First-principles data

In$_{3}$Ga$_{3}$AsSb$_{5}$ (Cm, #8) by PBEsol (remark: doubtful: it includes the strain energy of another functional's geometry) → energy of mixing ΔE$_{mix}$ (reference states: Ga$_{6}$AsSb$_{5}$ and In$_{6}$AsSb$_{5}$, both in space group Cm) 9.175 meV/atom
In5GaAsSb5 (Cm) by PBEsol (remark: doubtful: it includes the strain energy of another functional's geometry) → energy of mixing ΔE$_{mix}$ (reference states: Ga$_{6}$AsSb$_{5}$ and In$_{6}$AsSb$_{5}$, both in space group Cm) 15.92 meV/atom